Bi6FeP2O14F2 in C2/c by HSE => calculated direct band gap 2.01 eV, calculated E_g (with SOC) 1.60 eV
AcBrCl2 in Pm by HSE => calculated direct band gap 5.80 eV, calculated E_g (with SOC) 5.65 eV, calculated direct gap E_g,dir with spin-orbit coupling included 5.65 eV
Ag2HgRuF8 in P2/m by HSE => calculated direct band gap 2.41 eV
RbLiSnCl4 in P2_1/m by HSE => calculated direct band gap 4.42 eV, calculated E_g (with SOC) 4.36 eV, calculated direct gap E_g,dir with spin-orbit coupling included 4.36 eV
HfFeRuSn in F-43m by HSE => calculated direct band gap 0.54 eV
K3Pb2NpS6 in C2/m by HSE => calculated direct band gap 1.43 eV
C22H13F in P2_1 by HSE => calculated direct band gap 3.33 eV, calculated E_g (with SOC) 3.09 eV
Cu3GeBr2F6 in C2/m by HSE => calculated direct band gap 0.16 eV
K4Os2OCl10 in I4/mmm by r2SCAN+rVV10 => calculated direct band gap 0.90 eV, calculated E_g (with SOC) 0.61 eV
Na(CH4ON2)Cl·H2O in C2 by HSE => calculated direct band gap 6.76 eV, calculated E_g (with SOC) 6.57 eV
CeGdZn2As2O2 in P4mm by HSE => calculated direct band gap 1.50 eV
Li4GeSiO6 in C2 by r²SCAN => calculated direct band gap 6.31 eV
C6H7NS in Pc by HSE => calculated direct band gap 3.68 eV, calculated E_g (with SOC) 3.67 eV
KCd2AcF8 in I-4m2 by r²SCAN => calculated direct band gap 5.03 eV, calculated E_g (with SOC) 4.93 eV
TlPuSe4 in P4/nbm by HSE => calculated direct band gap 1.74 eV
Na3Cr3GeO8 in R-3m by HSE => calculated direct band gap 4.91 eV